Relaxed structures from a DFT study of interstitial O near the interface of amorphous HfO2 on monolayer MoS2

They can include metastable forms and reference structures, such as a clean host or a free molecule. Learned potentials proposed many of the starting structures, and made any amorphous part.

A periodic cell (H8Hf46Mo16O97S32, charge -2), relaxed in r2SCAN+rVV10:
199
Lattice="12.6898 0 0 0 10.9897 0 0 0 19.6023" pbc="T T T"
S 1.258 1.381 1.53
S 4.415 1.386 1.532
S 7.591 1.386 1.511
S 10.783 1.39 1.538
S 2.833 4.123 1.547
S 6.002 4.126 1.517
S 9.197 4.119 1.523
S 12.369 4.12 1.515
S 1.267 6.864 1.5
S 4.407 6.889 1.54
S 7.593 6.878 1.502
S 10.773 6.864 1.488
S 2.854 9.637 1.516
S 6.002 9.638 1.542
S 12.375 9.63 1.484
S 9.184 9.655 1.521
Mo 10.789 8.699 3.035
Mo 2.835 0.468 3.096
Mo 6.009 0.474 3.089
Mo 9.178 0.48 3.078
Mo 12.365 0.453 3.081
Mo 1.252 3.208 3.102
Mo 4.427 3.214 3.094
Mo 7.597 3.218 3.069
Mo 10.783 3.224 3.092
Mo 2.84 5.96 3.092
Mo 6.012 5.965 3.069
Mo 9.184 5.967 3.059
Mo 12.363 5.963 3.055
Mo 1.263 8.7 3.052
Mo 4.426 8.715 3.092
Mo 7.592 8.707 3.064
S 1.237 1.365 4.647
S 7.592 1.395 4.641
S 10.762 1.378 4.641
S 6.022 4.141 4.631
S 9.181 4.145 4.631
S 12.361 4.155 4.641
S 1.253 6.879 4.629
S 4.436 6.877 4.641
S 7.602 6.883 4.618
S 10.766 6.878 4.599
S 2.83 9.614 4.641
S 6.021 9.625 4.649
S 9.198 9.598 4.579
S 12.37 9.591 4.596
S 4.424 1.383 4.654
S 2.85 4.131 4.659
H 9.018 10.103 6.695
H 11.224 7.436 7.021
H 9.026 3.399 7.133
O 2.489 2.041 7.212
O 12.072 2.574 7.327
O 11.908 10.673 7.251
H 6.308 5.43 7.446
O 12.124 7.528 7.355
O 9.159 10.787 7.359
O 6.721 6.306 7.546
Hf 10.727 1.198 7.551
O 1.604 4.779 7.598
O 3.634 6.643 7.642
O 5.336 3.884 7.79
O 4.307 9.812 7.818
O 8.961 2.8 7.897
O 1.903 9.802 7.961
Hf 3.101 0.535 8.33
O 5.173 1.101 8.262
Hf 1.045 2.871 8.341
Hf 3.605 4.742 8.28
O 11.023 5.013 8.296
Hf 12.652 9.295 8.407
O 7.577 8.984 8.485
Hf 0.11 5.837 8.568
Hf 3.244 8.246 8.649
Hf 6.604 2.592 8.67
Hf 5.981 10.214 8.857
O 1.283 7.541 9.051
O 7.503 0.677 9.245
O 1.067 1.13 9.301
Hf 7.236 7.044 9.261
O 10.48 0.712 9.439
O 9.144 6.463 9.411
O 10.72 8.857 9.411
Hf 9.113 10.054 9.425
O 7.503 4.413 9.539
O 2.978 3.208 9.57
Hf 9.633 4.426 9.584
O 5.31 8.105 9.561
O 0.569 4.277 9.869
O 3.743 5.545 10.155
O 3.186 0.162 10.33
O 0.443 9.732 10.344
O 12.199 6.562 10.448
O 5.96 2.551 10.524
O 11.118 3.202 10.55
O 3.062 8.286 10.765
O 5.792 10.581 10.783
O 8.464 8.535 10.872
O 8.553 2.651 11.003
Hf 10.237 7.354 11.004
O 6.535 6.233 11.072
Hf 1.187 0.52 11.197
Hf 0.839 7.974 11.206
Hf 10.319 1.584 11.315
Hf 4.651 6.989 11.282
O 8.888 10.936 11.314
Hf 7.111 1.064 11.441
O 10.246 5.333 11.352
Hf 3.001 3.989 11.462
Hf 6.896 4.177 11.561
Hf 12.217 4.69 11.652
Hf 4.049 10.184 11.895
O 1.556 5.377 11.967
O 1.848 2.287 12.077
O 11.642 8.308 12.141
O 12.063 0.766 12.17
O 4.943 4.275 12.266
O 5.284 8.605 12.474
O 2.072 10.212 12.483
Hf 8.293 9.284 12.798
O 4.576 0.645 13.042
O 6.867 2.437 13.044
O 8.229 4.674 13.048
O 9.303 7.38 13.037
O 3.762 6.606 13.084
O 1.451 7.866 13.062
O 7.16 10.876 13.184
O 9.817 1.69 13.275
O 12.334 3.513 13.315
O 12.104 6.066 13.442
O 9.971 9.841 13.554
O 2.891 3.987 13.675
Hf 1.894 6.088 13.999
Hf 11.222 0.362 14.12
Hf 1.384 2.588 14.124
O 6.063 5.957 14.142
Hf 11.083 7.916 14.19
Hf 8.552 3.015 14.286
Hf 5.048 7.734 14.329
O 7.204 8.333 14.409
Hf 1.645 9.432 14.423
Hf 5.935 0.871 14.471
Hf 4.749 4.419 14.454
Hf 8.101 6.291 14.475
O 12.298 9.615 14.553
O 1.762 0.552 14.656
O 3.655 9.204 14.772
Hf 11.589 4.771 15.024
O 4.842 2.471 15.166
O 0.984 4.599 15.226
O 9.991 6.064 15.207
O 12.491 1.781 15.307
O 10.223 3.266 15.387
O 3.57 5.818 15.399
O 1.661 7.533 15.41
O 7.565 1.755 15.545
O 7.781 4.481 15.523
O 5.786 10.318 15.709
O 10.203 0.569 15.771
O 12.055 6.931 15.888
O 9.913 8.649 15.885
O 2.299 2.619 16.085
O 5.226 7.806 16.351
O 7.72 6.904 16.48
O 5.324 4.499 16.606
Hf 7.135 8.882 16.585
O 1.685 9.71 16.628
Hf 1.29 0.751 16.704
Hf 3.909 9.517 16.847
Hf 11.246 2.158 16.995
O 11.882 4.185 17.002
Hf 4.265 2.449 17.131
Hf 1.27 4.031 17.229
O 3.354 0.549 17.327
Hf 10.532 7.024 17.339
Hf 0.788 7.685 17.271
Hf 10.315 10.162 17.257
O 8.122 10.492 17.291
O 12.092 0.271 17.387
Hf 7.224 5.066 17.356
Hf 3.87 6.036 17.394
Hf 7.776 1.548 17.52
O 1.817 5.913 17.691
O 11.75 8.811 17.688
O 3.144 7.963 17.872
O 5.821 1.538 17.956
O 0.565 2.312 18.003
O 3.306 3.981 18.059
O 5.697 9.414 18.145
O 9.762 1.433 18.157
O 7.765 3.415 18.217
O 9.184 5.613 18.197
O 9.156 8.411 18.277
O 12.085 6.547 18.427
O 5.7 6.111 18.544
H 5.911 10.294 18.492
H 9.544 4.826 18.621
H 5.872 6.977 18.934
H 8.964 8.32 19.214

A periodic cell (H8Hf46Mo16O97S32, charge -2), relaxed in r2SCAN+rVV10:
199
Lattice="12.6898 0 0 0 10.9897 0 0 0 19.6023" pbc="T T T"
S 1.446 7.156 1.189
S 11.031 7.039 1.434
S 9.457 9.84 1.442
S 12.662 9.862 1.446
S 1.556 1.581 1.513
S 4.689 1.592 1.542
S 7.845 1.579 1.491
S 11.061 1.59 1.492
S 9.468 4.296 1.501
S 12.685 4.292 1.476
S 7.833 7.057 1.494
S 3.162 9.818 1.489
S 6.271 9.828 1.532
S 6.268 4.317 1.559
S 3.133 4.368 1.599
S 4.648 7.057 1.602
Mo 9.456 0.663 3.02
Mo 12.637 0.658 3.042
Mo 9.448 6.147 3.021
Mo 0.014 6.189 2.954
Mo 1.54 8.838 2.966
Mo 7.88 8.901 3.032
Mo 11.068 8.897 2.958
Mo 3.11 0.648 3.078
Mo 6.287 0.66 3.084
Mo 1.555 3.397 3.097
Mo 4.71 3.395 3.134
Mo 7.883 3.401 3.066
Mo 11.06 3.414 3.054
Mo 6.296 6.157 3.11
Mo 4.717 8.895 3.101
Mo 3.132 6.142 3.225
S 11.077 7.071 4.5
S 9.506 9.787 4.52
S 12.657 9.762 4.523
S 1.503 1.542 4.614
S 7.89 1.568 4.616
S 11.022 1.557 4.603
S 9.48 4.336 4.608
S 12.641 4.37 4.586
S 1.498 7.089 4.618
S 7.913 7.088 4.614
S 3.084 9.785 4.607
S 6.32 9.814 4.639
S 4.697 1.541 4.661
S 3.126 4.286 4.721
S 6.324 4.317 4.656
S 4.746 7.087 4.7
H 8.966 10.073 6.657
H 11.366 7.389 6.8
H 8.959 3.357 7.153
O 2.446 1.978 7.278
O 11.848 10.597 7.287
O 9.088 10.734 7.349
O 12.018 2.526 7.402
H 6.25 5.38 7.39
O 12.132 7.449 7.389
Hf 10.681 1.14 7.519
O 1.527 4.691 7.64
O 6.657 6.248 7.55
O 3.59 6.555 7.614
O 5.274 3.806 7.779
O 4.246 9.715 7.844
O 8.89 2.766 7.922
O 1.849 9.697 7.995
Hf 3.536 4.663 8.241
Hf 3.037 0.433 8.338
O 5.103 1.018 8.276
Hf 0.999 2.783 8.394
O 10.968 4.912 8.382
Hf 12.605 9.222 8.429
O 7.5 8.916 8.478
Hf 0.044 5.755 8.58
Hf 6.529 2.527 8.651
Hf 3.202 8.132 8.658
Hf 5.915 10.144 8.86
O 1.25 7.426 9.097
O 7.435 0.613 9.244
O 0.988 1.029 9.329
Hf 7.138 6.984 9.262
O 10.4 0.675 9.423
O 9.047 6.362 9.43
O 10.643 8.796 9.421
Hf 9.038 10.009 9.393
O 2.939 3.146 9.592
O 7.404 4.342 9.561
Hf 9.539 4.33 9.628
O 5.232 8.01 9.588
O 0.578 4.199 9.969
O 3.602 5.527 10.126
O 3.113 0.098 10.341
O 12.11 6.487 10.443
O 0.391 9.616 10.389
O 5.886 2.477 10.517
O 11.072 3.137 10.596
O 2.999 8.22 10.8
O 8.373 8.486 10.842
O 5.739 10.504 10.795
Hf 10.143 7.297 10.941
O 8.505 2.594 10.997
O 6.447 6.168 11.096
Hf 1.112 0.435 11.228
Hf 0.826 7.836 11.208
Hf 10.256 1.505 11.317
Hf 4.553 6.875 11.328
O 8.815 10.879 11.303
Hf 7.043 1.011 11.427
Hf 2.803 3.981 11.424
O 10.185 5.282 11.398
Hf 6.763 4.107 11.553
Hf 12.124 4.628 11.665
Hf 3.972 10.105 11.879
O 1.415 5.457 11.983
O 1.716 2.245 12.095
O 11.574 8.186 12.14
O 11.984 0.693 12.205
O 4.783 4.252 12.232
O 5.189 8.53 12.488
O 2.023 10.182 12.534
Hf 8.188 9.244 12.759
O 6.788 2.4 13.025
O 8.133 4.628 13.019
O 9.206 7.343 12.978
O 4.493 0.556 13.051
O 1.419 7.848 13.082
O 3.671 6.519 13.153
O 7.097 10.847 13.191
O 9.755 1.656 13.293
O 12.254 3.541 13.376
O 9.893 9.79 13.494
O 2.703 3.985 13.67
O 12.127 6.12 13.712
Hf 1.711 6.053 14.058
Hf 10.973 7.904 14.066
Hf 11.121 0.311 14.154
Hf 1.253 2.545 14.152
O 5.958 5.899 14.159
Hf 8.484 2.98 14.28
Hf 4.967 7.699 14.349
Hf 4.566 4.42 14.43
Hf 7.989 6.238 14.385
O 7.123 8.264 14.377
Hf 5.843 0.837 14.459
Hf 1.526 9.366 14.456
O 12.163 9.532 14.583
O 1.619 0.465 14.691
O 3.499 9.047 14.857
O 4.715 2.451 15.11
O 9.939 6.151 15.135
Hf 11.507 4.762 15.242
O 12.371 1.723 15.34
O 0.875 4.503 15.343
O 7.461 1.764 15.529
O 10.127 3.252 15.468
O 7.751 4.484 15.497
O 3.399 5.787 15.464
O 1.296 7.469 15.455
O 5.656 10.257 15.662
O 10.093 0.518 15.796
O 9.723 8.687 15.849
O 2.199 2.527 16.099
O 7.771 6.859 16.447
O 5.225 7.757 16.358
O 11.889 6.487 16.546
O 5.227 4.449 16.567
Hf 7.05 8.845 16.594
Hf 1.213 0.649 16.734
O 1.568 9.609 16.702
Hf 3.855 9.444 16.876
Hf 11.168 2.036 17.048
Hf 4.171 2.389 17.086
Hf 10.04 7.105 17.108
O 7.995 10.524 17.15
O 11.79 4.014 17.192
O 3.285 0.47 17.297
Hf 1.183 3.906 17.31
Hf 7.122 5.025 17.324
O 11.985 0.081 17.375
Hf 0.718 7.691 17.426
Hf 10.144 10.157 17.352
Hf 7.689 1.532 17.505
Hf 3.734 5.923 17.45
O 1.631 5.827 17.777
O 3.069 7.844 17.802
O 5.748 1.525 17.906
O 11.367 8.516 17.863
O 0.491 2.13 18.026
O 7.772 3.409 18.142
O 3.205 3.894 18.055
O 5.612 9.392 18.141
O 9.68 1.242 18.195
O 9.07 5.644 18.231
O 8.729 8.469 18.226
O 5.598 5.997 18.516
H 5.81 10.246 18.552
H 9.449 4.901 18.717
H 8.543 8.246 19.146
H 5.708 6.67 19.201
O 0.661 7.725 19.5

A periodic cell (H8Hf46Mo16O97S32), relaxed in r2SCAN+rVV10:
199
Lattice="12.6898 0 0 0 10.9897 0 0 0 19.6023" pbc="T T T"
O 0.879 4.302 0.134
S 2.351 1.498 1.527
S 8.637 1.496 1.492
S 11.86 1.497 1.489
S 7.061 4.242 1.536
S 10.263 4.22 1.496
S 2.355 6.979 1.528
S 8.641 6.977 1.501
S 11.861 6.96 1.466
S 0.781 9.735 1.467
S 3.939 9.747 1.533
S 7.067 9.749 1.544
S 10.261 9.75 1.47
S 5.484 1.507 1.555
S 0.805 4.245 1.621
S 3.928 4.245 1.583
S 5.476 7.007 1.586
Mo 10.252 0.582 3.026
Mo 10.255 6.068 3.031
Mo 8.672 8.818 3.046
Mo 11.862 8.808 3
Mo 0.744 0.563 3.051
Mo 3.906 0.576 3.108
Mo 7.081 0.584 3.094
Mo 2.364 3.301 3.129
Mo 5.506 3.329 3.127
Mo 8.67 3.329 3.056
Mo 11.833 3.311 3.065
Mo 0.752 6.104 3.081
Mo 3.915 6.076 3.135
Mo 7.083 6.074 3.095
Mo 2.344 8.815 3.065
Mo 5.504 8.831 3.119
S 10.285 9.717 4.543
S 2.289 1.448 4.647
S 8.686 1.5 4.616
S 11.816 1.464 4.606
S 0.729 4.248 4.623
S 10.254 4.253 4.613
S 8.693 6.997 4.614
S 11.811 7.003 4.578
S 0.738 9.708 4.581
S 5.499 1.486 4.674
S 3.933 4.243 4.707
S 7.116 4.244 4.652
S 2.324 7.009 4.666
S 5.518 6.995 4.681
S 3.9 9.731 4.66
S 7.117 9.738 4.655
H 9.766 10.077 6.695
H 11.92 7.416 7.065
H 9.74 3.388 7.176
O 3.21 2.024 7.252
O 0.085 2.55 7.349
O 12.587 10.624 7.263
H 7.012 5.406 7.42
O 0.133 7.489 7.4
O 9.842 10.775 7.355
O 7.436 6.276 7.535
Hf 11.433 1.169 7.568
O 2.293 4.738 7.623
O 4.349 6.589 7.623
O 6.033 3.843 7.786
O 5.008 9.766 7.827
O 9.661 2.78 7.93
O 2.605 9.753 7.966
Hf 3.803 0.488 8.338
O 5.87 1.056 8.27
Hf 4.298 4.695 8.274
Hf 1.746 2.828 8.366
O 11.715 4.957 8.361
Hf 0.671 9.267 8.424
O 8.27 8.94 8.484
Hf 0.8 5.791 8.586
Hf 3.955 8.187 8.637
Hf 7.292 2.558 8.667
Hf 6.681 10.173 8.856
O 1.997 7.486 9.066
O 8.2 0.64 9.256
O 1.732 1.079 9.31
Hf 7.904 7.001 9.265
O 9.816 6.402 9.437
O 11.403 8.821 9.423
Hf 9.795 10.029 9.419
O 11.176 0.683 9.455
O 3.676 3.171 9.597
O 8.173 4.377 9.564
Hf 10.307 4.37 9.632
O 6 8.052 9.571
O 1.285 4.228 9.919
O 4.4 5.525 10.157
O 3.864 0.155 10.337
O 1.142 9.678 10.374
O 6.645 2.506 10.526
O 0.204 6.518 10.461
O 11.821 3.16 10.603
O 3.758 8.268 10.765
O 6.489 10.534 10.79
O 9.136 8.508 10.86
O 9.253 2.621 11.017
Hf 10.913 7.326 10.958
O 7.194 6.19 11.1
Hf 1.861 0.501 11.214
Hf 1.579 7.909 11.193
Hf 11.007 1.535 11.338
Hf 5.315 6.943 11.304
O 9.571 10.9 11.325
Hf 7.797 1.032 11.442
O 10.959 5.312 11.398
Hf 3.632 3.969 11.458
Hf 7.539 4.13 11.566
Hf 0.212 4.646 11.658
Hf 4.733 10.156 11.872
O 2.207 5.405 11.978
O 2.486 2.28 12.118
O 12.342 8.234 12.146
O 0.05 0.726 12.216
O 5.574 4.207 12.289
O 5.927 8.565 12.506
O 2.768 10.217 12.503
Hf 8.952 9.265 12.778
O 7.551 2.407 13.047
O 8.898 4.649 13.038
O 9.98 7.363 13
O 2.218 7.858 13.048
O 5.242 0.598 13.054
O 4.448 6.509 13.124
O 7.834 10.853 13.201
O 10.5 1.659 13.31
O 0.332 3.559 13.396
O 10.65 9.796 13.536
O 3.477 4.008 13.713
O 0.214 6.125 13.66
Hf 2.484 6.042 14.012
Hf 11.762 7.912 14.079
Hf 11.872 0.325 14.161
Hf 2.03 2.575 14.188
O 6.728 5.917 14.186
Hf 9.236 2.992 14.292
Hf 8.759 6.259 14.4
Hf 5.706 7.696 14.35
O 7.884 8.288 14.404
Hf 2.31 9.431 14.398
Hf 6.593 0.865 14.467
Hf 5.344 4.436 14.45
O 0.268 9.56 14.567
O 2.432 0.522 14.689
O 4.264 9.077 14.851
O 5.461 2.47 15.148
O 10.7 6.138 15.141
Hf 12.279 4.748 15.181
O 0.447 1.712 15.35
O 1.646 4.545 15.387
O 2.071 7.515 15.388
O 8.215 1.771 15.55
O 10.887 3.239 15.454
O 8.506 4.5 15.518
O 4.178 5.855 15.458
O 6.409 10.293 15.698
O 10.859 0.507 15.825
O 10.61 8.685 15.892
O 2.928 2.579 16.178
O 12.688 6.543 16.405
O 5.959 7.78 16.372
O 8.549 6.896 16.479
O 5.978 4.472 16.609
Hf 7.79 8.864 16.591
Hf 1.971 0.686 16.733
O 2.348 9.646 16.657
Hf 4.609 9.498 16.863
Hf 11.912 2.049 17.041
Hf 4.912 2.445 17.116
Hf 10.868 7.082 17.114
O 12.499 4.053 17.155
O 8.767 10.507 17.186
O 4.038 0.505 17.327
Hf 7.894 5.043 17.333
Hf 1.521 7.719 17.251
O 0.067 0.06 17.395
Hf 1.869 3.964 17.417
Hf 4.494 5.973 17.444
Hf 10.943 10.153 17.379
Hf 8.438 1.53 17.516
O 2.345 5.934 17.819
O 3.789 7.907 17.827
O 6.495 1.564 17.934
O 1.19 2.135 18.018
O 12.287 8.429 17.96
O 3.942 3.99 18.083
O 10.443 1.24 18.216
O 8.539 3.416 18.152
O 9.868 5.637 18.24
O 6.365 9.388 18.168
O 9.623 8.473 18.259
O 6.368 6.083 18.518
H 10.261 4.837 18.61
H 6.574 10.247 18.564
H 6.523 6.936 18.944
H 9.468 8.247 19.182

A periodic cell (H8Hf46Mo16O97S32, charge +2), relaxed in r2SCAN+rVV10:
199
Lattice="12.6898 0 0 0 10.9897 0 0 0 19.6023" pbc="T T T"
O 1.312 7.797 0.947
S 1.326 6.28 1.316
S 12.382 3.977 1.55
S 7.637 6.831 1.521
S 10.823 6.82 1.484
S 9.226 9.624 1.537
S 2.97 9.71 1.53
S 12.359 9.715 1.485
S 1.316 1.346 1.577
S 7.635 1.349 1.556
S 4.497 1.352 1.59
S 10.8 1.361 1.573
S 2.934 3.975 1.592
S 6.053 4.073 1.564
S 9.233 4.064 1.554
S 4.466 6.836 1.555
S 6.067 9.604 1.571
Mo 1.305 8.704 2.917
Mo 12.366 5.856 3.043
Mo 10.85 8.672 3.021
Mo 6.069 0.425 3.138
Mo 9.218 0.435 3.111
Mo 12.392 0.444 3.115
Mo 2.908 0.451 3.147
Mo 7.645 3.18 3.113
Mo 10.809 3.167 3.14
Mo 2.936 5.854 3.088
Mo 6.063 5.925 3.095
Mo 9.231 5.926 3.063
Mo 4.469 8.676 3.091
Mo 7.647 8.659 3.082
Mo 1.303 3.143 3.157
Mo 4.498 3.151 3.169
S 1.295 6.866 4.476
S 7.661 6.843 4.634
S 10.821 6.84 4.59
S 2.842 9.541 4.603
S 9.265 9.543 4.591
S 12.452 9.54 4.557
S 1.288 1.316 4.695
S 4.497 1.324 4.72
S 10.79 1.331 4.677
S 7.65 1.352 4.684
S 2.899 4.074 4.705
S 6.09 4.116 4.679
S 9.225 4.127 4.664
S 12.4 4.099 4.677
S 4.482 6.835 4.652
S 6.07 9.558 4.665
H 9.075 10.102 6.711
H 11.16 7.447 7.098
O 2.473 2.047 7.168
H 9.067 3.419 7.169
O 11.877 10.655 7.204
O 12.067 2.577 7.274
O 12.091 7.527 7.342
O 9.142 10.823 7.346
H 6.296 5.436 7.439
O 6.712 6.314 7.525
Hf 10.728 1.201 7.58
O 1.582 4.786 7.575
O 3.626 6.65 7.588
O 5.317 3.896 7.761
O 4.296 9.82 7.788
O 8.978 2.805 7.918
O 1.891 9.807 7.929
O 5.158 1.109 8.236
Hf 3.088 0.535 8.303
Hf 1.026 2.876 8.319
Hf 3.59 4.758 8.256
O 11.006 4.999 8.32
Hf 12.644 9.304 8.39
O 7.56 8.995 8.46
Hf 0.091 5.843 8.551
Hf 3.241 8.247 8.612
Hf 6.582 2.602 8.653
Hf 5.969 10.226 8.834
O 1.276 7.543 9.02
O 7.493 0.693 9.236
Hf 7.199 7.064 9.247
O 1.021 1.13 9.265
O 9.107 6.441 9.413
O 10.695 8.852 9.385
Hf 9.091 10.07 9.412
O 10.501 0.698 9.461
O 2.953 3.207 9.534
O 7.472 4.407 9.537
O 5.286 8.108 9.546
Hf 9.602 4.41 9.608
O 0.572 4.273 9.868
O 3.7 5.561 10.133
O 3.152 0.193 10.3
O 0.429 9.725 10.337
O 12.193 6.562 10.432
O 5.936 2.556 10.511
O 11.124 3.198 10.563
O 3.043 8.303 10.738
O 8.437 8.553 10.838
O 5.778 10.594 10.764
Hf 10.211 7.363 10.935
O 8.556 2.67 11.005
O 6.489 6.241 11.069
Hf 1.151 0.538 11.172
Hf 0.871 7.959 11.163
Hf 10.307 1.584 11.33
Hf 4.607 6.992 11.284
O 8.871 10.95 11.311
Hf 7.094 1.081 11.423
Hf 2.941 4.001 11.429
O 10.258 5.349 11.371
Hf 6.841 4.182 11.545
Hf 12.203 4.686 11.627
Hf 4.03 10.214 11.849
O 1.517 5.437 11.942
O 1.784 2.322 12.067
O 11.639 8.286 12.118
O 12.048 0.776 12.207
O 4.88 4.274 12.264
O 5.228 8.622 12.468
O 2.061 10.266 12.473
Hf 8.268 9.32 12.757
O 4.54 0.653 13.037
O 6.859 2.457 13.033
O 8.196 4.703 13.024
O 9.287 7.415 12.979
O 1.509 7.906 13.022
O 3.761 6.572 13.128
O 7.133 10.898 13.175
O 9.814 1.712 13.307
O 12.312 3.596 13.359
O 9.963 9.855 13.526
O 12.204 6.171 13.629
O 2.79 4.041 13.662
Hf 1.798 6.096 13.975
Hf 11.195 0.374 14.142
Hf 1.332 2.616 14.127
Hf 11.072 7.962 14.052
O 6.031 5.977 14.186
Hf 8.545 3.045 14.276
Hf 5.038 7.774 14.321
Hf 5.903 0.917 14.44
Hf 4.65 4.489 14.426
Hf 8.065 6.31 14.382
O 7.197 8.345 14.383
Hf 1.617 9.475 14.373
O 12.264 9.604 14.563
O 1.717 0.566 14.66
O 3.577 9.137 14.824
O 4.803 2.535 15.135
O 10.007 6.198 15.124
Hf 11.581 4.811 15.157
O 0.949 4.591 15.311
O 12.459 1.786 15.351
O 1.399 7.558 15.375
O 7.535 1.817 15.533
O 10.2 3.3 15.462
O 7.829 4.555 15.513
O 3.448 5.841 15.463
O 5.73 10.341 15.677
O 10.199 0.568 15.826
O 9.902 8.751 15.886
O 2.28 2.625 16.106
O 11.999 6.613 16.376
O 5.27 7.831 16.351
O 7.864 6.957 16.469
O 5.302 4.534 16.611
Hf 7.114 8.93 16.565
O 1.659 9.707 16.639
Hf 1.298 0.75 16.71
Hf 3.921 9.546 16.834
Hf 11.238 2.129 17.035
Hf 4.248 2.496 17.097
Hf 10.173 7.139 17.092
O 11.847 4.134 17.157
Hf 0.839 7.777 17.237
O 8.094 10.567 17.194
O 3.359 0.562 17.301
Hf 1.24 4.021 17.279
Hf 7.205 5.106 17.321
O 12.084 0.16 17.418
Hf 3.824 6.026 17.427
Hf 10.265 10.21 17.361
Hf 7.758 1.595 17.498
O 1.629 5.967 17.847
O 3.097 7.947 17.791
O 5.815 1.606 17.937
O 11.601 8.498 17.936
O 0.558 2.252 18.016
O 3.26 4.039 18.063
O 5.682 9.456 18.148
O 9.76 1.327 18.211
O 7.828 3.478 18.166
O 9.186 5.696 18.247
O 8.948 8.525 18.257
O 5.687 6.174 18.524
H 5.886 10.338 18.497
H 9.565 4.873 18.577
H 5.845 7.073 18.843
H 8.803 8.286 19.177
